{"compound": "low-cristobalite SiO2(101) carrying 4.9 single (Q³) SiOH groups per 100 Å²", "system": "reaction O-SiH2(NEt2)* + H2O → O-SiH(NEt2)(OH)* + H2 (co-reactant's ligand exchange; following O-H* + SiH2(NEt2)2 → O-SiH2(NEt2)* + HNEt2; the grafted Si is bonded to one O of the surface), 1.63 nm² cell", "method": "transition-state theory on HSE06-D3(BJ)//r2SCAN+rVV10", "remark": "r2SCAN+rVV10 missed its lab check on barriers; a higher saddle may lie on the way", "log10 of the rate constant of crossing the barrier in s⁻¹ (from the adsorbed state, 300 °C)": -1.3, "log10 of the rate constant of crossing the barrier in s⁻¹ (from the adsorbed state, 400 °C)": 0.6}
{"compound": "otherwise clean germanium (001)-(2×1) surface", "system": "reaction AsHC(CH3)3* → AsH* + H* + CH2C(CH3)2(g) (β-hydride elimination; the group's β H atom goes to a surface Ge atom that is two bonds from its site) at the two atoms of one dimer (Ge-AsHC(CH3)3 and Ge-H), 2.56 nm² cell", "method": "transition-state theory on rev-vdW-DF2//r2SCAN+rVV10", "remark": "not checked against measurements; a lower path may exist", "log10 of the rate constant of crossing the barrier in s⁻¹ (300 °C)": -4.6, "log10 of the rate constant of crossing the barrier in s⁻¹ (400 °C)": -2.0, "log10 of the rate constant of crossing the barrier in s⁻¹ (500 °C)": 0.0}
{"compound": "otherwise hydrogen-terminated Si(110) surface", "system": "reaction Cl* + H* → HCl(g) (recombinative desorption) at two top atoms that face each other across a trough (Si-Cl and Si-H), 1.25 nm² cell", "method": "transition-state theory on HSE06-D3(BJ)//r2SCAN+rVV10", "remark": "r2SCAN+rVV10 missed its lab check on barriers; the products lie above the transition state", "log10 of the rate constant of crossing the barrier in s⁻¹ (400 °C)": -7.5, "log10 of the rate constant of crossing the barrier in s⁻¹ (600 °C)": -2.5, "log10 of the rate constant of crossing the barrier in s⁻¹ (800 °C)": 0.6, "log10 of the rate constant of crossing the barrier in s⁻¹ (1000 °C)": 2.8}